First-principles data

NaCl-type barium selenide, (0 0 1) facet, film 6.6 angstroms in thickness by HSE06+D3(BJ) => electron affinity (EA) 1.79 eV; vs expt.: BaSe (cubic, Fm-3m): electron affinity = 0.95 eV (298 K)
ordered Na<sub>2</sub>Ba<sub>0.5</sub>Sr<sub>0.5</sub>CdSb<sub>2</sub> [Pm] by DFT-PBEsol => polycrystalline transverse sound velocity 1.745 km s⁻¹, Debye temperature from elastic wave velocities 187.5 K
CoPd [Pmmn], (1 0 0) facet, film 6.6 angstroms in thickness by DFT-PBEsol => surface formation energy 2.13 J m⁻²
hexagonal GaTe [P63/mmc], sheet, 4 layers by DFT (LDA) => electron affinity (EA) 4.38 eV
pentatantalum trisilicide [Fmmm], As atom occupying a Si lattice site (9-fold site), site fraction 1/12 by DFT-PBE (remark: doubtful: it includes the strain energy of another functional's geometry) => substitution energy E<sub>sub</sub> 1.08 eV
V<sub>2</sub>SbTeS [P2<sub>1</sub>/m], (0 1 0) facet, film 9.9 angstroms in thickness by DFT-PBEsol => work function φ 4.58 eV
Hg<sub>2</sub>MgSeTe<sub>2</sub> [I-4m2], (1 0 0) facet, film 4.6 angstroms in thickness by rSCAN => electron affinity (EA) 4.25 eV
Pb<sub>3</sub>GeTeSe<sub>3</sub> [Cm], Cl atom occupying a Se lattice site (6-fold site), Cl doping level: 8.33% by AM05 => theoretical HOMO-LUMO energy gap ΔE<sub>HL</sub> 0.000 eV
copper [Fm-3m] by DFT-PBE => average DOS within approximately ±0.4 eV of the Fermi level 0.317 states/eV per atom, Drude plasma energy ħω_p averaged over directions 9.224 eV, ρ<sub>0λ</sub> averaged over transport directions 6.587 10⁻¹⁶ Ω m²; vs expt.: plasma energy = 9.3 eV (bulk)
Cu<sub>4</sub>Al [R-3m], (10-11) facet, film 6.8 angstroms in thickness by EAM (force field) => surface formation energy 1.35 J m⁻²
W [Im-3m], (111) surface, 5.5 Å film by DFT-PBEsol => surface formation energy 3.90 J m⁻²; vs expt.: W (Im-3m): mean surface energy = 2.9 J/m² (crystal-vapour)
K<sub>2</sub>Pb<sub>2</sub>Si<sub>2</sub>O<sub>7</sub> [P-3] by DFT-PBEsol (remark: doubtful: it includes the strain energy of another functional's geometry) => formation energy -2.20 eV atom⁻¹
molybdenum disulphide, nanosheet by DFT-PBE => ionization potential 5.96 eV
Li<sub>2</sub>VAlO<sub>4</sub> [Pmmn], (1 0 0) facet, film 10.1 angstroms in thickness by PBE+U => highest spin magnetic moment among all atomic sites 1.901 Bohr magnetons
YIn<sub>2</sub>GaO<sub>6</sub> [R3], neutral Ga antisite on the Y site, 40-atom simulation cell, with respect to the elemental phases by PET-OMat-S (machine-learned potential) => ΔE<sub>f</sub> 4.92 eV
Na<sub>4</sub>MgTe<sub>2</sub>Cl<sub>2</sub> [I4/mmm], (1 0 0) facet, film 5.9 angstroms in thickness by HSEsol => electron affinity (EA) 2.50 eV
IGZO [R3m], Hg atom occupying a Ga lattice site, site fraction 1/4 by r2SCAN0 (remark: doubtful) => theoretical widest DOS gap near the Fermi level E<sub>F</sub> 1.994 eV, total spin magnetic moment of the cell 1 Bohr magnetons; vs expt.: undoped InGaZnO4 (R-3m): band gap = 3.5 eV (single crystal)
chalcopyrite silver thiogallate by PBE+D3(BJ) => theoretical bandgap energy 1.05 eV; vs expt.: band gap = 2.56 eV
Ni<sub>2</sub>Au<sub>3</sub>Al<sub>3</sub> [P4mm], (1 1 0) facet, film 9.2 angstroms in thickness by DFT-PBE => work function φ 4.55 eV
In<sub>2</sub>AlAsSb<sub>2</sub> [P3m1], S atom occupying a Sb lattice site (next to 1 Al and 3 In), site fraction 1/8 by DFT-PBEsol => substitution energy E<sub>sub</sub> -0.61 eV
manganese phosphide [Pnma], (0 0 1) facet, film 11.6 angstroms in thickness by DFT-r2SCAN => work function φ 4.95 eV
Ga4AlN5 [I-4], Se substituting for N (next to 4 Ga), 1 in 15 by DFT-PBEsol => substitution energy E<sub>sub</sub> 3.32 eV
ordered Ta<sub>0.5</sub>Nb<sub>0.5</sub>N [P-6m2], (11-20) facet, film 5.9 angstroms in thickness by r2SCAN+SOC (remark: doubtful) => N(E<sub>F</sub>) 0.586 states/eV per atom
bismuth oxytelluride [I4/mmm], neutral Bi antisite on the Te site, 25-atom simulation cell, with respect to the elemental phases by DFT (LDA) => ΔE<sub>f</sub> 1.53 eV
Sc<sub>2</sub>AlN<sub>3</sub> [P-3m1] by DFT-PBEsol => unit-cell parameter a 3.075 Å, cell length c 7.474 Å, volumetric mass density 4.310 g/cc, mean distance to the closest neighbouring atom 2.153 Å, minimum nearest-neighbour distance 2.103 Å
Ba<sub>3</sub>P<sub>4</sub> [Cc], neutral Ba interstitial, phosphorus-rich, 28 atoms/cell by MACE-MPA-0 (machine-learned potential) => ΔE<sub>f</sub> 3.58 eV
InAsSb<sub>2</sub>Se<sub>2</sub>Te<sub>4</sub> [Imm2] by DFT-PBEsol => cell volume per atom 27.4 Å^3/atom
rutile VO2 [P42/mnm], (100) surface, 6.8 Å film by DFT-PBE => work function φ 5.55 eV; vs expt.: VO2 (P21/c): work function = 4.81 eV
NbCrN [P4/nmm], (100) surface, 4.5 Å film by DFT-PBE (remark: doubtful) => mean distance to the closest neighbouring atom 1.975 Å, geometric slab thickness excluding atomic radii 3.169 Å, minimum nearest-neighbour distance 1.906 Å
RuRh [R-3m], (11-20) facet, film 8.0 angstroms in thickness by DFT-PBEsol => work function φ 4.47 eV
WVO<sub>4</sub> [Cmmm], (0 1 0) facet, film 10.1 angstroms in thickness by DFT (LDA) => surface formation energy 1.30 J m⁻²
In2Al2SeS5 [C2] by DFT-r2SCAN (remark: doubtful: it includes the strain energy of another functional's geometry) => formation energy -0.91 eV atom⁻¹